With PBEsol, we obtain for O on the N site in delta-tungsten mononitride (space group P-6m2, no. 187) (on 1 of 18 sublattice sites) a substitution energy E_sub of -0.27 eV.
Calculations on a substitutional Ta dopant in protactinium (space group Fm-3m, no. 225) (on 1 of 27 sublattice sites) with PBEsol yield a substitution energy E_sub of 0.95 eV.
With r2SCAN, we obtain for Pt on the Rh site in YRh2Si2 (space group I4/mmm, no. 139) (on 1 of 10 sublattice sites) a substitution energy E_sub of 0.17 eV.
With PBE, we obtain for Pt on the Ru site in LaRu2Al2B (space group P4/mmm, no. 123) (on 1 of 8 sublattice sites) (remark: doubtful: it includes the strain energy of another functional's geometry) a substitution energy E_sub of -0.24 eV.
Calculations on Zr on the Nb site in HfNbCN (space group R3m, no. 160) (on 1 of 7 sublattice sites) with PBE (remark: doubtful: it includes the strain energy of another functional's geometry) yield a substitution energy E_sub of -1.09 eV.
With PBEsol, we obtain for Si on the Al site in RbKAl2F8 (space group Cmmm, no. 65) (on 1 of 4 sublattice sites) a substitution energy E_sub of 5.47 eV.
With LDA, we obtain for S on the N site in rock-salt zirconium nitride (on 1 of 16 sublattice sites) (remark: doubtful: it includes the strain energy of another functional's geometry) a substitution energy E_sub of 2.62 eV.
Calculations on Sb on the Te site (site 3 of 3) in Mg2Zn2SeTe3 (space group Pm, no. 6) (+2% biaxial strain in the (001) plane ({0001} of the parent hexagonal lattice), 1 in 12 substituted) with PET-OMat-S (machine-learned potential) yield a substitution energy E_sub of 1.97 eV.